Calculated properties

With DFT (PBEsol), we obtain for a Hf substitutional on Ta (Hf_Ta) in Mn2TaGe (P4/mmm) (1 of 8 replaced) (remark: doubtful: the average over energy may be far from the value at the Fermi level itself, and can even change the other way) a DOS spin polarization near E_F of -51.18 %.
Calculations on Se substituting for O in rutile VO2 (P42/mnm) (1 in 16) with r2SCAN meta-GGA (remark: doubtful: the cell may not be fully relaxed) yield a DOS spin polarization near E_F of 83.58 %.
With HSE06 hybrid DFT, we obtain for a (001)-oriented film of NiCo2 (thickness ≈ 10 Å, indexed as {100} in the underlying cubic cell, Fe substituted for the outermost Co) (remark: doubtful) a DOS spin polarization near E_F of -15.17 %.
Calculations on Al3CuCo2(1 1 0) (P4/mmm) (thickness t = 4.0 Å) with SOGGA (remark: doubtful) yield a DOS spin polarization near E_F of -33.01 %.
With DFT (PBEsol), we obtain for NiPt2Co2Fe5(1 1 0) (P4mm) (thickness t = 7.6 Å) (remark: doubtful) a DOS spin polarization near E_F of -50.54 %.
Calculations on a Fe substitutional on Ru (Fe_Ru) (site 2 of 3) in Ru3BiO6 (R3) (1 of 9 replaced) with r2SCAN meta-GGA (remark: doubtful) yield a DOS spin polarization near E_F of -2.04 % and a maximum site-projected spin moment of 3.843 μB.
Calculations on Co5Fe(0 1 0) (Cmmm) (thickness t = 15.8 Å) with HSE06 hybrid DFT (remark: doubtful) yield a DOS spin polarization near E_F of -40.81 %.
Calculations on a neutral Ni antisite on the Pt site (Ni_Pt) (site 2 of 2) in Ni12Pt2FeMn (P4/mmm) (32-atom supercell) with SOGGA11 (remark: doubtful: the average over energy may be far from the value at the Fermi level itself, and can even change the other way) yield a DOS spin polarization near E_F of -32.11 %.
With HSE06 hybrid DFT, we obtain for Zn8Pt2Mn(0 1 0) (Immm) (thickness t = 3.5 Å) (remark: not the ground state; doubtful) a DOS spin polarization near E_F of -23.58 %.
Calculations on Cu7Co(0 1 0) (P2_1/m) (thickness t = 3.7 Å) with HSE06 hybrid DFT (remark: doubtful) yield a DOS spin polarization near E_F of 13.83 %.
Calculations on Fe substituting for Mg in Ca3MgN (Pm-3m) (1 in 8) with r2SCAN meta-GGA yield a DOS spin polarization near E_F of 2.35 %, a M_tot per cell of 3.778 μB and a maximum site-projected spin moment of 3.660 μB.
With HSE12s, we obtain for a Mn substitutional on Ti (Mn_Ti) in Al2Ti (P6_3/mmc) (1 of 12 replaced) a DOS spin polarization near E_F of 17.06 %, a M_tot per cell of 2.255 μB and a maximum site-projected spin moment of 4.471 μB.
With DFT (PBEsol), we obtain for CuCo3(11-20) (R-3m) (thickness t = 4.9 Å) (remark: doubtful) a DOS spin polarization near E_F of -62.56 %.
Calculations on the (110) surface of Fe3PtPd2 (Pmmm) (6.5 Å film) with HSE06 hybrid DFT (remark: doubtful) yield a DOS spin polarization near E_F of -31.13 %.
With r2SCAN+rVV10, we obtain for a neutral V vacancy (4-fold site) in V3Mn2Al2 (R-3m) (28-atom cell) (remark: doubtful: the cells may be in different spin or electronic states, so their differences needn't come from the stated change) a DOS spin polarization near E_F of -1.64 % and a M_tot per cell of 10.76 μB.
Calculations on Pd2Eu5(0 0 1) (C2/c) (thickness t = 3.8 Å) with DFT (PBEsol) yield a DOS spin polarization near E_F of 78.04 % and a maximum site-projected spin moment of 6.924 μB.